First-principles data

DFT (r2SCAN) run on wurtzite ZnO with Ca on 25% of the cation sites, (0001) film at +1% biaxial strain, one quasi-random Zn36Ca12O48 cell (remark: not checked against measurements) finished: √(C33^D/ρ) = 5.88 km/s
harmonic transition-state theory on RPBE//rev-vdW-DF2 run on H-transfer step from adsorbed CH3NH2 to the Co(0001) surface, CH3NH2* → CH2NH2* + H* finished: decadic logarithm of the forward rate coefficient in s⁻¹ at 200 °C = 1.1, decadic logarithm of the forward rate coefficient in s⁻¹ at 300 °C = 3.0, decadic logarithm of the forward rate coefficient in s⁻¹ at 400 °C = 4.4, common logarithm of the rate constant of the back reaction in s⁻¹ per site, at 300 °C and unit coverages = 6.1, log₁₀ of the surface reaction probability per collision from the gas phase at 300 °C = -10.8
DFT (r2SCAN) run on Si3Ge (P-4m2) with C on 2.08% of the Ge sites (2.5×10²⁰ cm⁻³), ordered alloy, periodic array of neutral dopants, at the undoped r2SCAN lattice, no spin-orbit coupling (remark: the same calculation in HSE06 missed its lab check) finished: computed bandgap shift upon doping, measured between the host-like band edges = 0.006 eV
RPBE run on Y adatom on Al-terminated D019 Al3Y(10-11), ideal surface with the energetically preferred termination (remark: not checked against measurements; its lowest form is Y on Al's site plus Al adatom; this ideal face wouldn't be stable in equilibrium) finished: ΔEf^eff vs. stoichiometric bulk at 300 °C = 1.26 eV